Computed values

We ran DFT-HSE06 on LuTh₂Si₆C₂N₉ (space group P4bm) and found that its calculated E_g^dir is 3.21 eV.
We ran DFT-HSE06 on CuNbMoO₆ (space group Cm) and found that its calculated E_g^dir is 1.24 eV.
When HfOS (space group R3̄m) is calculated with DFT-HSE06, the calculated E_g^dir is 3.75 eV.
We ran DFT-HSE06 on Tl₄Zr₃Te₈ (space group P4₁32) and found that its calculated E_g^dir is 1.28 eV and its calculated band gap with SOC is 1.10 eV.